compound & symmetry & case & functional & theoretical band gap E$_{g}$ [eV] \\
\hline
Zr2NbIr2 & Immm & on the lattice of Zr2NbCo2 & HSE06 hybrid DFT & 0.00 \\